Calculated properties

Compound & Symmetry & Case & Method & Remark & Ionization potential (IP) [eV] & experiment \\
\hline
rock salt aluminum nitride & - & (110) surface plane, top layer AlN, then AlN, from the bulk band edges & hybrid DFT (HSE06) & - & 5.86 & AlN (P63mc): ionisation energy = 9.5 eV (air-exposed epitaxial film, unchanged after sputter and anneal, synchrotron ARUPS) \\
Sr₃Te₂Se & P-3m1, no. 164 & (10-12) surface plane, top layer Sr₃Te₂Se, then Sr₃Te₂Se, from the bulk band edges & hybrid DFT (HSE06) & - & 4.82 & - \\
InGeSe3 & P-31m & (10-12) surface, ending in Se over Se, InGe, Se and Se, from the bulk band edges & hybrid DFT (HSE06) & - & 6.21 & - \\
K₂Na₂IrO₄ & P2₁/c, no. 14 & (001) surface plane, top layer a half layer of K, then O, Na₂O, KIrO, O, O, KIrO, Na₂O, O and 2 K, from the bulk band edges & hybrid DFT (HSE06) & - & 3.31 & - \\
Ca₅Cu₆O₁₂ & P2/c, no. 13 & (010) surface plane, top layer 3 Ca (out of 5 Ca), then 4 O, Cu₆O₄, 4 O, 5 Ca, 2 O and 2 O, from the bulk band edges & DFT (r2SCAN) & The ionisation energy lies outside the usual range, so it may be wrong & 1.42 & - \\
CaSn(BO₃)₂ & R-3, no. 148 & (0001) surface plane, top layer a half layer of Ca, then BO₃, from the bulk band edges & hybrid DFT (HSE06) & - & 5.85 & - \\
Al₂Te₂Se & Imm2, no. 44 & (110) surface plane, top layer Te, then Al, from the bulk band edges & r2SCAN+rVV10 & - & 5.95 & - \\
BaSm2PtO5 & P4/mbm & (001) surface, ending in half a plane of O over BaPt, from the bulk band edges & hybrid DFT (HSE06) & 4f levels left out & 5.37 & - \\
copper cobalt tin sulfide (Cu₂CoSnS₄) & I-42m, no. 121 & (001) surface plane, top layer a half layer of Cu, then 2 S, from the bulk band edges & hybrid DFT (HSE06) & - & 5.58 & - \\
AlGeTe3 & P-31m & (10-11) surface, ending in Te over Ge, from the bulk band edges & r2SCAN+rVV10 & - & 5.62 & - \\
kyanite-type Al₂GeO₅ & - & (010) surface plane, top layer Al₂O₄, then AlGe₂O₄, from the bulk band edges & hybrid DFT (HSE06) & - & 8.23 & - \\
BaAg₂GeSeS₃ & P1, no. 1 & (11-1) surface plane, top layer Ag, then 2 S, from the bulk band edges & r2SCAN+rVV10 & - & 4.74 & - \\
rubidium auride (RbAu) & Pm-3m, no. 221 & (100) surface plane, top layer a half layer of Au, then Rb, from the bulk band edges & DFT (r2SCAN) & - & 4.81 & - \\
BeCdSi₂As₄ & I-4, no. 82 & (100) surface plane, top layer 2 As, then BeCdSi₂, from the bulk band edges & hybrid DFT (HSE06) & - & 5.34 & - \\
In₂SnTe & I-42d, no. 122 & (101) surface plane, top layer a half layer of In, then Te, from the bulk band edges & hybrid DFT (HSE06) & - & 4.93 & - \\
Ca4Ru2O9 & P21/c & (10-1) surface, ending in half a plane of O over Ca2O0.5 (out of Ca3O), O, 3 O, CaRu2, 3 O and O, from the bulk band edges & hybrid DFT (HSE06) & - & 5.13 & - \\
Ba₃(BO₃)P & P6₃/mmc, no. 194 & (11-24) surface plane, top layer O, then Ba, from the bulk band edges & hybrid DFT (HSE06) & The ionisation energy lies outside the usual range, so it may be wrong & 1.94 & - \\
LaCuTeSe & P21/c & (112) surface, ending in Te (out of La2CuTeSe) over La2CuSe (out of La2CuTeSe) and Se, from the bulk band edges & r2SCAN+rVV10 & - & 4.84 & - \\
LaMnSbO & P4/nmm & (100) surface, ending in LaMnSbO over LaMnSbO, from the bulk band edges & hybrid DFT (HSE06) & - & 3.87 & - \\
BeSnSb₂ & I-42d, no. 122 & (101) surface plane, top layer a half layer of Sb, then Be, from the bulk band edges & hybrid DFT (HSE06) & - & 4.46 & - \\
Y₂ZnSe₄ spinel & - & (100) surface plane, top layer a half layer of Zn, then Y₂Se₄, from the bulk band edges & r2SCAN+rVV10 & - & 5.80 & - \\
MgGa₂SiN₄ & I-42m, no. 121 & (110) surface plane, top layer N, then 2 Ga, from the bulk band edges & hybrid DFT (HSE06) & - & 7.02 & - \\
thiospinel CoRh₂S₄ & - & (311) surface plane, top layer 3 S, then S, from the bulk band edges & hybrid DFT (HSE06) & - & 6.53 & - \\
Li₈TaNb₇O₂₄ & R3, no. 146 & (10-10) surface plane, top layer 4 O, then Li₄Nb₄O₄, from the bulk band edges & DFT (r2SCAN) & - & 7.72 & - \\
In2AsP & P-4m2 & (100) surface, ending in InP over InAs, from the bulk band edges & hybrid DFT (HSE06) & - & 5.37 & - \\
indium(I) tetrafluoroborate (InBF₄) & Pnma, no. 62 & (100) surface plane, top layer F (out of BF), then B (out of BF) and 2 F, from the bulk band edges & hybrid DFT (HSE06) & - & 8.12 & - \\
indium oxyfluoride (InOF) & Fddd, no. 70 & (111) surface plane, top layer a half layer of F, then In, from the bulk band edges & hybrid DFT (HSE06) & - & 9.30 & - \\
CuSnIrS₄ & Imma, no. 74 & (100) surface plane, top layer a half layer of Sn, then S, from the bulk band edges & hybrid DFT (HSE06) & - & 5.59 & - \\
BaP₁₀ & Cmc2₁, no. 36 & (011) surface plane, top layer 2 P, then P, from the bulk band edges & DFT (r2SCAN) & - & 5.82 & - \\
Ba8AgBi5 & I-4 & (110) surface, ending in half a plane of Ag over Ba, from the bulk band edges & hybrid DFT (HSE06) & - & 3.46 & - \\
Sr₂Bi₂O₇ & Imma, no. 74 & (001) surface plane, top layer a half layer of O, then a half layer of Sr₂Bi₂, a half layer of O and O, from the bulk band edges & hybrid DFT (HSE06) & - & 7.17 & - \\
Mg₂SnGeP₄ & I-4, no. 82 & (110) surface plane, top layer MgGeP₂, then P, from the bulk band edges & DFT (r2SCAN) & - & 5.67 & - \\